| compound | system | functional | remark | result |
|---|---|---|---|---|
| amorphous Si3N4 surface with 4.3 NH2 nm⁻² and 4.3 NH nm⁻² | reaction [C6H12BO2]* + Ru(tmm)(CO)3 → [C6H12BO2]Ru(tmm)(CO)2* + CO (Ru(tmm)(CO)3 = tricarbonyl(trimethylenemethane)ruthenium) at a full inhibitor layer of pinacolborane (bound by HBpin + H* → BC6H12O2* + H2; 1.7 per nm²), 1.16 nm² slab cell, gas phase at 10 Pa | transition-state theory on r2SCAN+rVV10 | not checked against measurements; its edge-sharing tetrahedra may be unusually reactive; one patch of a glass that a learned potential made; the slab has a lower form; with estimated vibrations | Arrhenius activation energy of the reaction from the adsorbed state (250 °C) 2.15 eV; log10 of the prefactor of the reaction from the adsorbed state in s⁻¹ (250 °C) 13.5; log10 of the rate constant of the reaction from the adsorbed state in s⁻¹ (250 °C) -7.3; log10 of the reverse rate constant in s⁻¹ (250 °C) 8.7; log10 of the reaction probability per collision (250 °C) -20.5 |
| TiN(100) (clean surface) | reaction [C11H19O2]* + Ru(EtCp)2 → EtCp* + [C11H19O2]Ru(EtCp)* (Ru(EtCp)2 = bis(ethylcyclopentadienyl)ruthenium) at a full inhibitor layer of 2,2,6,6-tetramethyl-3,5-heptanedione (enol) (bound by Hthd → C11H19O2* + ½ H2; 1.7 per nm²), less one molecule per cell,, 1.78 nm² surface unit cell | optB88-vdW//r2SCAN+rVV10 | not checked against measurements; from a constrained structure, not a true saddle; its electronic state is in doubt | transition-state energy (relative to the separated reactants) 3.98 eV; activation barrier (from the adsorbed state) 5.54 eV |